Computed values

monoclinic Hf3S5Se5Zr2 (space group Cm, #8), two-dimensional structure, number of layers: 1 | r2SCAN+D3(BJ) | hole eff. mass (directional harmonic avg.) 0.223 m_0
NaBeP (space group P4/nmm) | PBEsol (remark: without LO-TO splitting) | highest-frequency Γ mode without LO–TO splitting 592 cm-1